| formula | space group | system | method | remark | result |
|---|---|---|---|---|---|
| hydroxylated alpha-phase Al2O3 (0001) with 15.3 × 10¹⁴ bridging OH groups per cm² | - | Hf atom (in C12H27HfO3; bonded to 3 O, and to 3 O of the surface) of the adsorbed product of the step O-H* + Hf(OtBu)4 → O-Hf(OtBu)3* + tBuOH, coverage 0.73 per nm² | r2SCAN ΔSCF on r2SCAN+rVV10 geometries | not checked against measurements; the product may have lower forms; less sure for a transition metal in a compound | core-level Hf 4f7/2 binding-energy shift (relative to Hf bonded to 4 O in gaseous Hf(OtBu)4) -1.15 eV; initial-state part of the Hf 4f7/2 shift (relative to Hf bonded to 4 O in gaseous Hf(OtBu)4) -0.38 eV; final-state (screening) part of the Hf 4f7/2 shift (relative to Hf bonded to 4 O in gaseous Hf(OtBu)4) -0.77 eV |
| zircon-type hafnium silicate | - | vacancy on the Hf sublattice, charge +2, spin 1, about C2 symmetry, nucleus: Si with 4 O at 1.60 to 1.70 Å, 1.7 Å from the atom with the most spin, mean of 2 alike | hybrid DFT (HSE06) | the state is in doubt; the isotropic part lacks core polarization | principal ²⁹Si hyperfine value (smallest in size) 14.7 MHz; principal ²⁹Si hyperfine value (middle in size) 16.1 MHz; principal ²⁹Si hyperfine value (largest in size) 16.7 MHz |
| amorphous oxide with a metal composition of In:Ga:Zn = 3:1:2 | - | O atom (bonded to 1 In, 2 Ga and 1 Zn; 2.69 Å from the defect) at interstitial H (charge -1; as H on metal; nearest metals Zn at 1.7 Å, In at 1.9 Å, In at 2.8 Å, Zn at 3.0 Å and Zn at 3.2 Å) | DFT (r2SCAN) | not checked against measurements; a learned potential made the glass; usually not the lowest form at this charge; includes a lasting rearrangement of the glass; without the cell's charged background, about 0.2 eV higher per unit of positive charge; with the core hole its sign may differ | initial-state O 1s binding-energy shift (relative to its element's mean in the defect-free film) 0.26 eV; initial-state O 1s binding-energy shift (relative to the same atom without the defect) -0.14 eV |
| hydroxylated α-cristobalite SiO2(101) with 4.9 single silanols per nm² | - | reaction O-Mo(NMe2)3* → O-MoH(NMe2)2* + MeN=CH2 (β-hydride elimination; following O-H* + Mo(NMe2)4 → O-Mo(NMe2)3* + HNMe2; the grafted Mo is bonded to one O of the surface), 1.63 nm² cell | rev-vdW-DF2//r2SCAN+rVV10 | not checked against measurements; a structure isn't fully relaxed | overall barrier (largest rise from any state to a later one, desorption included) 2.02 eV |
| *Al(CH3)3Cl → *Al(CH3)3 + *Cl over Ru(0001) | - | - | r2SCAN+rVV10//rev-vdW-DF2 | this method puts whole depositions too far uphill; a bond is so stretched that an adsorbate may be little more than its pieces | reaction energy (each species adsorbed separately) 0.19 eV |
| amorphous oxide with a metal composition of In:Ga:Zn = 1:1:2 | - | O atom (neighbours Ga at 1.93 Å (which has 3 O), Zn at 2.03 Å (4 O), In at 2.19 Å (5 O), In at 2.33 Å (7 O); 2.81 Å from the defect) at an O vacancy (charge +1; the missing O was bonded to 1 In, 1 Ga and 1 Zn; nearest metals Ga at 1.6 Å, In at 2.0 Å, Zn at 2.4 Å, Zn at 3.2 Å and Zn at 3.3 Å) | LAK on r2SCAN geometries | a learned potential made the glass; this form is never the stable one in HSE06 | net s spin on the atom (in its PAW sphere) 0.006 electrons; net p spin on the atom (in its PAW sphere) 0.054 electrons |
| monoclinic HfO2 | P21/c | interstitial H next to interstitial H, charge -1, spin 1/2, about Ci symmetry, nucleus: H with 1 H at 0.84 Å and 2 Hf at 2.05 to 2.48 Å, part of the defect and with the most spin, mean of 2 alike | hybrid DFT (HSE06) | this charge is never the stable one | isotropic ¹H hyperfine coupling a 137 MHz; axial ¹H hyperfine coupling b (A∥ = a + 2b) 14.2 MHz; net spin on the atom (in its Voronoi cell) 0.210 electrons; net s spin on the atom (in its PAW sphere) 0.035 electrons; net p spin on the atom (in its PAW sphere) 0.007 electrons |
| amorphous organosilicate dielectric (SiCOH) averaging 0.33 methyl groups per silicon atom (simulated as Si30C10O55H30) | - | one HF molecule, at one cell's lowest site, centred 2.45 Å from the nearest atom of the undisturbed glass, closest contact H to O 1.64 Å, at rest | r2SCAN+rVV10 | the glass is a bond-switching model | Bader charge of the molecule -0.05 e; bond length in the molecule 0.954 Å; largest displacement of an atom of the glass 0.21 Å; strain energy of the glass 0.06 eV |
| wurtzite GaN with Sb on 33.3% of the cation sites | - | stress-free, one quasi-random Ga32Sb16N48 cell, single domain | DFT-PBEsol | not checked against measurements; functionals disagree widely | piezoelectric constant e33 -0.92 C/m² |
| gas-phase dissociative ionization e⁻ + VMe4 → VMe3 + CH3⁺ + 2 e⁻ | - | - | PBE0-D3(BJ)//ωB97X-D3(BJ) | not checked against measurements | thermochemical threshold energy at 0 K 12.17 eV |
| gas-phase reaction SnFCl3 → SnFCl2 + Cl | - | - | r2SCAN-D4//PBE0-D3(BJ) | - | bond dissociation enthalpy at 298 K 341.9 kJ/mol |
| gas-phase ligand exchange Rh(cod)Cp + AlH3 → RhH(cod) + AlH2Cp | - | cod: 1,5-cyclooctadiene | r2SCAN-D4//ωB97X-D3(BJ) | not checked against measurements | reaction enthalpy at 298 K 117.1 kJ/mol |